Within Kwant, on bands from HSE06 with spin-orbit coupling, BiSbS3 (Pnma, No. 62) (remark: for an indirect gap, without phonons) is found to have a zero-bias tunneling resistance of 4.3 log₁₀ of Ω cm².
Within Kwant, on bands from HSE06 with spin-orbit coupling, Zn2PN3 (Cmc21) (remark: or more, for an indirect gap, without phonons) is found to have a zero-bias tunneling resistance of 5 log₁₀ of Ω cm².
SrMg3SnN4 (Cm, No. 8) was studied in Kwant, on bands from HSE06 with spin-orbit coupling (remark: or more), where its zero-bias tunneling resistance equals 5 log₁₀ of Ω cm².
Within Kwant, on bands from HSE06 with spin-orbit coupling, SnS2 (tin(IV) sulfide) (I-42d, No. 122) (remark: or more) is found to have a zero-bias tunneling resistance of 5 log₁₀ of Ω cm².
MgMoN2 (P63/mmc) (plane: (1 1 0), donors: 5, acceptors: 5, bias: 0.3) was studied in Kwant, on bands from HSE06 with spin-orbit coupling (remark: or more, for an indirect gap, without phonons), where its zero-bias tunneling resistance equals 5 log₁₀ of Ω cm².
ZnBe2Te3 (Cc, No. 9) was studied in Kwant, on bands from HSE06 with spin-orbit coupling (remark: or more, for an indirect gap, without phonons), where its zero-bias tunneling resistance equals 5 log₁₀ of Ω cm².
LiCa4B3N6 (Im-3m, No. 229) was studied in Kwant, on bands from HSE06 with spin-orbit coupling (remark: or more, for an indirect gap, without phonons), where its zero-bias tunneling resistance equals 5 log₁₀ of Ω cm².